First-principles data

| Crystal | Space group | Theory | Remark | Result |
|---|---|---|---|---|
| Al$_2$As$_2$K$_2$O$_7$ | #166 | HSE06 | - | computed bandgap energy 5.81 eV |
| antiperovskite CLa$_3$Sn | - | r2SCAN | - | ω$_{log}$ (r2SCAN) 11.9 meV; London magnetic penetration depth of the defect-free crystal from r2SCAN 88 nm; ξ$_0$ (clean limit) 76 nm; superconducting gap variation over the Fermi surface (r2SCAN) 95 %; λ⟨ω²⟩ (r2SCAN) 283 meV² |
| Cl$_2$Sn$_2$Te | #164 | r2SCAN+rVV10 | - | ρ 4.84 g/cm^3; formation energy ΔE$_{cp}$ relative to the most competing phases 80 meV atom⁻¹; atomization energy per atom 3.18 eV/atom |
| SrCaN | R3m | optB86b-vdW | - | E$_f$ -0.79 eV/atom |
| CsCuO | #63 | r2SCAN+rVV10 | - | min ω$_{opt}$(Γ) 44 cm⁻¹; maximum zone-center phonon frequency with LO-TO splitting 657 cm⁻¹; frequency of the softest polar mode 44 cm⁻¹; static birefringence 1.44 |
| BeNaSb | #194 | HSE06 | without LO-TO splitting | highest-frequency Γ mode without LO–TO splitting 540 cm⁻¹ |
| CaIn$_4$Ni | #63 | r2SCAN, from the optical spectrum | - | Drude plasma frequency 5.11 eV |
| ClF$_6$NO$_2$ | #8 | r2SCAN+rVV10 | - | magnetic moment 0.00 μB per atom |